r²SCAN+rVV10 with HSE06 band edges predicts that monolayer TiS3 on Mg(0001) (remark: the sheet didn't stay whole; this method failed a lab check: a barrier's change between two contacts, against spectra) has an electron injection barrier of -0.07 eV and a hole injection barrier of 1.185 eV.

r²SCAN+rVV10 predicts that I-42d ZnSiAs2(100) on P-4m2 Si3Ge(110) [diamond structure (100)], fit 3 has a minimum atom–atom separation across the interface of 2.31 Å.

r²SCAN+rVV10 gives Sb (0001)/Pt₂Si (112) an interfacial spacing d of 2.48 Å.

r²SCAN+rVV10 predicts that TiN (001)/La₂O₃ (0001) (remark: this method failed a lab check: a work of adhesion's change between two substrates) has a work of separation W_sep of 0.91 J m-2, a work of adhesion Wad (at most 2γ_metal) of 0.91 J m-2 and an angle of contact of 119 °.

HSE06 + spin-orbit coupling predicts that the junction between Cd₀.₂₅Mg₀.₇₅S and In₀.₃₁₂₅Ga₀.₆₈₇₅P₀.₈₇₅Sb₀.₁₂₅, coherently strained to (110)-oriented Ge (remark: this method failed a lab check: barrier for electrons) has an Ec(In₀.₃₁₂₅Ga₀.₆₈₇₅P₀.₈₇₅Sb₀.₁₂₅) - Ec(Cd₀.₂₅Mg₀.₇₅S) of 0.069 eV.

r²SCAN+rVV10 with HSE06 band edges gives a Na₂PtO₂ (010)/RbCaF₃ (100) junction an Ev(Na₂PtO₂) - Ev(RbCaF₃) of 4.34 eV and an Ec(Na₂PtO₂) - Ec(RbCaF₃) of -1.18 eV.

r2SCAN predicts that a crystalline Ti₃MoC₄ gate electrode on a-Al₂O₃ (remark: a learned potential made the glass) has a separated-electrode WF of 3.828 eV and a work of separation W_sep without relaxation of 0.979 J m-2.

Measurements on Al on InP find a Schottky barrier for electrons of 0.5 eV (300 K, n-type; average where reported values spread) and a Schottky barrier for holes of 0.92 eV ((100) face, 300 K, p-type, chemically etched surface, photoresponse). r²SCAN+rVV10 with HSE06 band edges predicts that Fm-3m Al(110) on F-43m InP(110) (remark: this method failed a lab check: a barrier's change between two metals on one substrate) has an electron injection barrier of 0.30 eV and a hole injection barrier of 1.08 eV.